an N DB with two Si back bonds near the Si3N4/GaN interfaces on the polar faces (2.4 Å into the amorphous Si3N4 from interface 2, the N face, (000-1), of GaN against Si3N4, total charge 0, reaction: N-H + H′2 → N-H′ + HH′) was studied in RPBE (remark: one path at one site in one model; an end point may not be fully relaxed; the path dips below its start; not checked against measurements), where its reactant-state energy measured from the neutral passivated site and a gas-phase H2 molecule at infinite separation equals 0.83 eV.
Within LDA on r²SCAN+rVV10 geometries, a ferroelectric Pca2_1 Hf0.5Zr0.5O2(111) film sandwiched between Ru(0001) electrodes under short-circuit conditions (abrupt monodomain MFM stack, ordered alloy of 6 cation layers, hcp Ru strained to the ferroelectric, 1/2 additional N per terminal cation at the top electrode, P taken relative to cubic fluorite and pointing toward that electrode) (remark: the same calculation in HSE06 missed its lab check) is found to have an electron barrier Φe at the interface with negative bound polarization charge of 1.55 eV, an EC − EF at the interface that the polarisation points towards of 1.83 eV, a hole Schottky barrier height with polarization pointing away from the interface of 2.42 eV and a hole Schottky barrier height with polarization pointing toward the interface of 2.15 eV.